According to r²SCAN+rVV10, the band of the rock of CH3 bonded to C (mixed with the twist of CH2 bonded to C and Mo; the higher in wavenumber of 2 such; one mode per cell) at the reacting site after the step O-MoCl4* + BEt3 → O-MoEtCl3* + BEt2Cl (earlier: MoCl5 binds at O-H and loses Cl as HCl) on (101)-oriented alpha-cristobalite SiO2 with 4.9 Q3 Si-OH surface sites per nm² (in-plane cell area of 1.6 nm²) (remark: such values missed their lab check in r2SCAN+rVV10; the product may have lower forms) has a harmonic normal-mode frequency of 1221 1/cm and a harmonic wavenumber ν̃ of the deuterated analogue (D instead of H) of 966 1/cm. According to rev-vdW-DF2, the band of the Si-Ge stretch of GeH3 bonded to Si (mixed with the motion of the slab's own bonds; one mode per cell) at the reacting site after the step Ge2H6(g) → GeH3* + GeH3* (at the two atoms of one dimer (bare Si and bare Ge)) on Si(001)-(2×1):H surface (termination intact outside the sites involved) (in-plane cell area of 2.4 nm²) (remark: the product may have lower forms; less sure, as it couples to atoms that were held) has a harmonic normal-mode frequency of 400 1/cm.